Relaxed structures from a DFT study of Ti(CH3)Cl3 adsorbed on Si-terminated C49-TiSi2(021) (axes a < c < b)

They can include metastable forms and reference structures, such as a clean host or a free molecule. Learned potentials proposed many of the starting structures, and made any amorphous part.

A slab (CCl3H3Si60Ti31, net moment 0.4 μB), relaxed in rev-vdW-DF2 with the first 50 atoms held:
98
Lattice="11.7086 0 0 -1.6479 11.592 0 0 0 27.5" pbc="T T F"
Si 1.822 2.099 6
Si 10.859 4.418 6
Si 8.188 6.736 6
Si 5.517 9.055 6
Si 2.845 11.373 6
Si 8.806 2.053 6.371
Si 6.135 4.371 6.371
Si 3.464 6.689 6.371
Si 0.793 9.008 6.371
Si 9.83 11.326 6.371
Ti 7.108 0.096 7.026
Ti 4.437 2.414 7.026
Ti 1.766 4.732 7.026
Ti -0.906 7.051 7.026
Ti 8.132 9.369 7.026
Ti 11.299 2.226 7.299
Ti 8.627 4.544 7.299
Ti 5.956 6.863 7.299
Ti 3.285 9.181 7.299
Ti 0.614 11.499 7.299
Si 9.6 0.269 7.954
Si 6.929 2.587 7.954
Si 4.258 4.906 7.954
Si 1.586 7.224 7.954
Si -1.085 9.543 7.954
Si 4.876 0.222 8.325
Si 2.205 2.541 8.325
Si -0.466 4.859 8.325
Si 8.571 7.177 8.325
Si 5.9 9.496 8.325
Si 0.732 0.844 9.162
Si 9.77 3.162 9.162
Si 7.098 5.481 9.162
Si 4.427 7.799 9.162
Si 1.756 10.117 9.162
Si 7.717 0.797 9.533
Si 5.045 3.115 9.533
Si 2.374 5.434 9.533
Si -0.297 7.752 9.533
Si 8.74 10.07 9.533
Ti 3.347 1.158 10.188
Ti 0.676 3.477 10.188
Ti 9.713 5.795 10.188
Ti 7.042 8.114 10.188
Ti 4.371 10.432 10.188
Ti 10.209 0.97 10.46
Ti 7.538 3.289 10.46
Ti 4.866 5.607 10.46
Ti 2.195 7.926 10.46
Ti -0.476 10.244 10.46
Si 5.838 1.333 11.132
Si 3.168 3.652 11.134
Si 0.517 5.968 11.126
Si 9.549 8.301 11.14
Si 6.864 10.618 11.121
Si 1.144 1.315 11.509
Si 10.189 3.621 11.502
Si 7.471 5.908 11.49
Si 4.824 8.269 11.494
Si 2.152 10.583 11.514
Si 8.711 1.923 12.319
Si 6.012 4.229 12.324
Si 3.344 6.572 12.317
Si 0.666 8.875 12.328
Si 9.739 11.207 12.334
Si 3.92 1.825 12.8
Si 1.255 4.127 12.822
Si 10.342 6.449 12.796
Si 7.593 8.823 12.796
Si 4.946 11.097 12.798
Ti 11.251 2.157 13.327
Ti 8.595 4.433 13.316
Ti 5.854 6.814 13.314
Ti 3.246 9.125 13.304
Ti 0.568 11.449 13.33
Ti 6.46 2.038 13.61
Ti 3.777 4.365 13.613
Ti 1.106 6.682 13.614
Ti 7.484 11.316 13.61
Ti 10.169 9.001 13.68
Si 8.311 6.863 14.047
Si 4.787 0.129 14.344
Si 2.124 2.425 14.366
Si -0.556 4.73 14.352
Si 5.784 9.403 14.356
Si 8.885 2.127 14.64
Si 6.207 4.456 14.643
Si 3.521 6.79 14.638
Si 9.904 11.451 14.65
Si 0.99 9.129 14.735
Cl 9.084 8.057 15.893
H 2.694 9.248 16.424
C 1.643 9.481 16.647
Ti -0.381 8.321 16.663
H 1.54 10.541 16.904
Cl 0.173 6.419 17.641
H 1.444 8.885 17.571
Cl -1.12 9.946 18.035
